Computed values

Crystal	Symmetry	System	Functional	Lowest optical phonon frequency at Γ (imaginary shown as negative) [1/cm]
GaAlNAs	P3m1	on the lattice of GaAlNP	PET-OMAD-S (machine-learned potential)	83.26